Simulation summary

r²SCAN predicts that Ce<sub>3</sub>Au<sub>4</sub>Si<sub>4</sub> in Immm, no. 71 (remark: the magnetic order is undecided) has a maximum on-site magnetic moment of 0.97 μB, a magnetization of 0.15 T, a magnitude of the spin polarization at the Fermi level of 28 % and a magnetic energy difference ΔE = E<sub>other</sub> − E<sub>FM</sub> (lowest-energy other order) of 1 meV per magnetic atom.
r2SCANh predicts that CuScS<sub>2</sub> in I-42d, no. 122 has a ΔE<sub>f</sub> of -1.39 eV/atom.